Calculated properties

compound  space group  theory  ΔH<sub>mix</sub> relative to SrIn<sub>2</sub>S<sub>4</sub> (Cccm) and SrAl<sub>2</sub>S<sub>4</sub> (Cccm) [meV/atom]
ordered SrAl<sub>0.5</sub>In<sub>1.5</sub>S<sub>4</sub>  Pm, #6  DFT-PBE  8.472